## rhombohedral Al6AsP5 (R3, #146)
WC results
remark: doubtful
refractive index at 193 nm: 1.216

## tetragonal PtCoCu2Al4 (I4/mmm, #139)
r2SCAN results
remark: doubtful: two programs disagree under PBEsol
refractive index at 193 nm: 1.613

## cubic Na3TeF (Pm-3m, #221), sulfur atom occupying a tellurium lattice site, 1 in 8
PBEsol results
remark: doubtful
refractive index at 193 nm: 1.832
extinction coefficient at 193 nm: 2.265

## 2H-SiC (P63mc, #186), sulfur atom occupying a carbon lattice site, 1 in 18
r2SCAN results
remark: doubtful
refractive index at 193 nm: 3.844

## tetragonal YCu4Ga2 (I4/mmm, #139)
r2SCAN results
refractive index at 193 nm: 1.129
extinction coefficient at 193 nm: 2.024

## tetragonal ordered In0.5Al0.5Ag3 (P4/mmm, #123)
PBEsol results
remark: doubtful: two programs disagree under PBEsol
refractive index at 193 nm: 0.980

## cubic Ru5Pt3Al8 (Pm-3m, #221)
r2SCAN results
refractive index at 193 nm: 2.374
extinction coefficient at 193 nm: 1.431

## monoclinic ordered ZrSe0.5S0.5 (Pc, #7)
PBEsol results
remark: doubtful
refractive index at 193 nm: 2.421
extinction coefficient at 193 nm: 2.346

## monoclinic Pd3Si4 (C2/m, #12)
r2SCAN results
remark: doubtful: two programs disagree under PBEsol
refractive index at 193 nm: 1.695

## RuPt7Al8 (Pm-3m)
v2-sregTM results
refractive index at 193 nm: 2.197
extinction coefficient at 193 nm: 1.733

## tetragonal ordered Mg0.5Cd0.5Te (P4/mmm, #123)
SCAN results
remark: doubtful
refractive index at 193 nm: 1.520

## monoclinic Lu4Te3S2O2 (C2, #5)
B1WC results
refractive index at 193 nm: 2.329
extinction coefficient at 193 nm: 1.740

## monoclinic Mg2ZrAu2Ga2 (C2/m, #12)
PBEsol results
remark: doubtful: two programs disagree under PBEsol
refractive index at 193 nm: 0.897

## SrAu4In (F-43m), K substituting for Sr, 25% K
WC results
refractive index at 193 nm: 1.099
extinction coefficient at 193 nm: 1.473

## YCuMo2O8 (P-1)
PBEsol results
refractive index at 193 nm: 1.942
extinction coefficient at 193 nm: 0.877

## ZrCuIn (F-43m)
PBEsol results
remark: doubtful: two programs disagree under PBEsol
refractive index at 193 nm: 1.332
extinction coefficient at 193 nm: 2.461

## β-cristobalite-type GeO2 (I-42d, #122)
HSE06 results
remark: doubtful: two programs disagree under PBEsol
refractive index at 193 nm: 1.862
extinction coefficient at 193 nm: 0.112
experiment: GeO2 (quartz, P3121): refractive index 1.735

## B2 RuAl
LAK results
refractive index at 193 nm: 2.338
extinction coefficient at 193 nm: 0.925

## cubic ordered Li2RhAl0.25Ga0.75 (P-43m, #215)
r2SCAN results
remark: doubtful: two programs disagree under PBEsol
refractive index at 193 nm: 1.129